Simulation summary

1. first transition state in the aqueous cleavage of the Ge-S bond of Ge(OH)3-SGeH3 (a cluster model of sulfur-passivated germanium) by HF, 3 further explicit waters, etchant at 1 mol/L, associative path; at this point: Ge-F forms: ωB97M-V/SMD//B3LYP-D4 Ge-S Wiberg bond order (bond to the leaving group) 1, intrinsic atomic orbital charge on the central Ge 1.50 e, intrinsic atomic orbital charge on the leaving S -0.43 e, Ge-F Wiberg bond order (forming bond) 0.13
2. second transition state in the aqueous cleavage of the Ge-S bond of Ge(OH)3-SGeH3 (a cluster model of sulfur-passivated germanium) by HF2⁻, 3 further explicit waters, etchant at 1 mol/L, associative path; at this point: Ge-S breaks: ωB97M-V/SMD//B3LYP-D4 Ge-S Wiberg bond order (bond to the leaving group) 0.14, intrinsic atomic orbital charge on the central Ge 1.78 e, intrinsic atomic orbital charge on the leaving S -0.80 e
3. second transition state in the aqueous cleavage of the Ge-S bond of Ge(OH)3-SGeH3 (a cluster model of sulfur-passivated germanium) by HCl, 3 further explicit waters, etchant at 1 mol/L, its parts already together, associative path; at this point: Ge-S breaks: ωB97M-V/SMD//B3LYP-D4 Ge-S Wiberg bond order (bond to the leaving group) 0.27, intrinsic atomic orbital charge on the central Ge 1.54 e, intrinsic atomic orbital charge on the leaving S -0.28 e
4. Ge(OH)₃–SGeH₃ molecule in water, initial state, bond at the dash not yet attacked: ωB97M-V/SMD//B3LYP-D4 Ge-S Wiberg bond order (bond to the leaving group) 0.97, intrinsic atomic orbital charge on the central Ge 1.52 e, intrinsic atomic orbital charge on the leaving S -0.47 e, HOMO energy -9.666 eV, LUMO energy (may be a diffuse state) 0.459 eV
5. second transition state in the aqueous cleavage of the Ge-S bond of Ge(OH)3-SGeH3 (a cluster model of sulfur-passivated germanium) by F⁻, 3 further explicit waters, etchant at 1 mol/L, associative path; at this point: Ge-S breaks: ωB97M-V/SMD//B3LYP-D4 Ge-S Wiberg bond order (bond to the leaving group) 0.13, intrinsic atomic orbital charge on the central Ge 1.78 e, intrinsic atomic orbital charge on the leaving S -0.82 e